Simulation summary

formula	symmetry	case	theory	remark	result
W3SSe5	Cm	-	optB88-vdW	doubtful	electron band mass 0.57 m0
Cs4RbKP2	No. 189	-	PET-OMat-S (machine-learned potential)	-	elastic stiffness constant C44 5.70 GPa; Voigt-Reuss-Hill Poisson ratio ν_VRH 0.289; longitudinal wave speed cL in a polycrystal 2.319 km/s; polycrystalline shear wave velocity 1.263 km/s; Debye temperature from elastic wave velocities 118.1 K
Y3VO6	No. 146	-	HSE06	-	largest on-site spin moment 1.868 μ_B
YNbIr2Sb2	Pmn21	-	BLYP	-	directionally averaged hole effective mass (harmonic mean) 0.552 m0
CdGa3	No. 65	-	HSE06	-	calculated band gap 0.0 eV
HfMo3Se2Te6	P3m1	+2.4% uniaxial strain along [0001]	v2-sregTM	doubtful: the run may have ended in a false, metastable or unconverged electronic or spin state	density of states N(E) averaged over approximately EF ± 0.4 eV 0.282 states/eV per atom
HfTa2TiO8	P2/m	-	r2SCAN+rVV10	-	net magnetization 0.2 Bohr magnetons per atom
SrIrPdO6	No. 149	-	r²SCAN	doubtful	formation energy per atom -1.3 eV atom⁻¹
FeV2TeSe5	No. 8	-	LDA	-	net magnetization 0.2 Bohr magnetons per atom
SrScAg2Ga2	No. 164	-	r²SCAN	-	lattice parameter a 4.543 Å; c 7.437 Å; D_calc 6.093 g/cm3; avg. NN distance rNN 2.826 Å; min. Sr–1NN distance 3.486 Å; first-shell Sr bond distance (max.) 3.718 Å
HfMnCoSn	No. 216	lattice fixed to that of TiMnCoSn	GGA-PBEsol	-	elastic stiffness constant C44 138.0 GPa; largest on-site spin moment 0.000 μ_B; Voigt-Reuss-Hill Poisson ratio ν_VRH 0.287; longitudinal wave speed cL in a polycrystal 5.936 km/s; polycrystalline shear wave velocity 3.246 km/s; Debye temperature from elastic wave velocities 453.3 K
C2H7N3S2	No. 2	2 GPa	rVV10	doubtful: the cell isn't fully relaxed	calculated band gap 1.3 eV
Gd2Ag2In	P4/mbm	-	HSE06	-	density of states N(E) averaged over approximately EF ± 0.2 eV 0.414 states/eV per atom; spin polarization P close to the Fermi level 1.29 %; Voigt–Reuss–Hill shear modulus 28.96 GPa; VRH Young's modulus 75.72 GPa; elastic stiffness constant C11 100.5 GPa; elastic stiffness constant C12 43.28 GPa
Mg3LaZr2	No. 123	-	SevenNet-l3i5 (machine-learned potential)	-	lowest Γ-point phonon frequency excluding acoustic modes (imaginary reported as negative) 46.30 1/cm
Ru5CoPd3Pt	No. 25	-	GGA-PBEsol	-	formation energy per atom 0.2 eV atom⁻¹
HfTiZr2Co2Si6	No. 8	-	SevenNet-l3i5 (machine-learned potential)	doubtful: it relaxed to a cell whose proportions differ from the given one's by over 8%	lowest Γ-point phonon frequency excluding acoustic modes (imaginary reported as negative) -67.19 1/cm
Mg2Sc2Co	I4/mmm	at 8 GPa	BEEF-vdW	-	spin polarization P close to the Fermi level 2.02 %; largest on-site spin moment 0.748 μ_B; E_MAE (easy axis > 0) 0.000 meV/atom; MAE per unit volume (positive for easy-axis anisotropy) -0.003 MJ/m³; μ_orb of the most magnetic element 0.034 μ_B
Ge3SeTe2	No. 156	-	GW (G0W0@HSE06)	-	calculated band gap 0.6 eV
AgAuZnSiS4	I-4	+2% biaxial strain in the (001) plane	GLLB-SC	-	electron band mass 0.20 m0
Ti2ZnGa3	No. 65	-	GGA-PBEsol	-	lowest Γ-point phonon frequency excluding acoustic modes (imaginary reported as negative) 126.7 1/cm
Sc4ZrFe5	No. 123	6 GPa	PBEsol+DMFT	-	largest local d moment surviving at long times in the paramagnet 1.093 μ_B; largest instantaneous d-shell magnetic moment 1.982 μ_B; QP mass enhancement 1.868
ordered Sn0.6Si0.1Ge0.3	No. 44	2 GPa	r²SCAN	-	density of states N(E) averaged over approximately EF ± 0.2 eV 0.060 states/eV per atom
LuIrAl	No. 189	biaxial ε∥ = -3.6%, (0001) plane	PET-OMAD-S (machine-learned potential)	-	volume 17 Å3/atom
Rb2KAs	No. 194	-	MACE-MPA-0 (machine-learned potential)	-	formation energy per atom -0.3 eV atom⁻¹